Calculated properties

With PBEsol Born charges, we obtain for the cell's unreacted Si-H bonds (8, held in place) around the step SiH2Cl2(g) → SiH2Cl* + Cl* (at two bonded surface atoms (bare Si and bare Si)) on otherwise H-saturated Si(110) surface (supercell cross-section 1.3 nm²) (remark: not checked against measurements; the product may have lower forms; rough, from few k-points) a total stretching-mode intensity I_IR after the reaction step (surface-normal field) of 37 km/mol.
Calculations on a surface O atom (bonded to Si, and to Sn of the adsorbate; 0.4 Å below the adsorbate-free surface's top heavy atom) beside the adsorbed product of the step O-Sn(NMe2)3* + H → O-Sn(NMe2)2* + HNMe2 (earlier: Sn(NMe2)4 binds at O-H and loses NMe2 as HNMe2) on α-cristobalite SiO2(101) slab with single (Q3) silanols at a coverage of 4.9 nm⁻² (adsorption density 0.61 nm⁻²) with r2SCAN ΔSCF on r2SCAN+rVV10 geometries (remark: its lab check passed, but had no case like this; the product may have lower forms) yield a binding energy E_b of the oxygen 1s level with respect to the vacuum level of the surface without adsorbates (calibrated to one measured line) of 536.34 eV, an E_B(O 1s) − E_B(substrate O 1s) of -1.63 eV, an initial-state part of BE(O 1s) − BE(substrate O 1s) of -0.83 eV and an O 1s final-state shift vs. the substrate line of -0.80 eV.